Simulation summary

compound	symmetry	case	method	remark	result
barium lithium silicide BaLiSi	P6_3/mmc	-	HSE06	-	density of electronic states g(E) within roughly 0.2 eV on either side of the Fermi level 0.880 states/eV per atom
NbTi3C2	Pm	-	r2SCAN	-	ρ_calc 5.372 g/cm³; average nearest-neighbor distance 2.113 Å; lattice parameter a 5.161 Å; unit cell dimension b 3.099 Å; cell parameter along the c axis 5.356 Å; lattice angle β of the conventional cell 109.9 deg
Ga2AlAsS3	Cm	-	AM05	-	calculated band-gap energy 0.8 eV
TiSnPtS6	P3m1	+5.4% shear strain between [1-100] and [11-20]	rev-vdW-DF2	-	calculated band-gap energy 0.2 eV
zirconium rhodium boride Zr2Rh6B	Fm-3m	-	PBEsol	-	average volume per atom 14 Å3/atom
ordered Nb2Ge0.5Si0.5N	P-6m2	-	HISS+SOC	-	density of electronic states g(E) within roughly 0.2 eV on either side of the Fermi level 0.371 states/eV per atom
CsRbK2ZnP2	R3m	-	PBEsol	-	second-order elastic constant C13 9.31 GPa; second-order elastic constant C33 36.53 GPa; second-order elastic constant C44 3.93 GPa; Poisson's ratio (Voigt–Reuss–Hill average) 0.318; polycrystalline longitudinal elastic wave velocity vl 3.061 km s⁻¹; transverse acoustic velocity vT in polycrystalline form 1.580 km s⁻¹
ordered Mg0.25Cd0.75Se0.25Te0.75	P3m1	-	PBEsol	-	second-order elastic constant C13 29.30 GPa; second-order elastic constant C33 68.48 GPa; second-order elastic constant C44 10.85 GPa; Poisson's ratio (Voigt–Reuss–Hill average) 0.359; polycrystalline longitudinal elastic wave velocity vl 3.345 km s⁻¹; transverse acoustic velocity vT in polycrystalline form 1.569 km s⁻¹
Zr3Ta6B2C	C2/m	-	r2SCAN	-	density of electronic states g(E) within roughly 0.4 eV on either side of the Fermi level 0.591 states/eV per atom; max. Γ phonon freq. (computed cell) 728.5 cm^-1; ΔH_mix relative to ZrTa2C (Cmmm) and ZrTa2B (Cmmm) -9.017 meV atom⁻¹
SrScZn2Ga2 intermetallic	P-3m1	-	PET-OMat-S (machine-learned potential)	-	second-order elastic constant C44 26.49 GPa; Poisson's ratio (Voigt–Reuss–Hill average) 0.206; polycrystalline longitudinal elastic wave velocity vl 4.415 km s⁻¹; transverse acoustic velocity vT in polycrystalline form 2.687 km s⁻¹; elastic Debye temperature θD 318.2 K
Ba2Sr2As2O	I4/mmm	-	PBEsol	-	average electron effective mass 0.17 m_0
strontium tantalum oxide SrTa2O6	P-31m	-	r²SCAN+D3(BJ)	doubtful: it includes the strain energy of another functional's geometry	E_form -3.3 eV atom⁻¹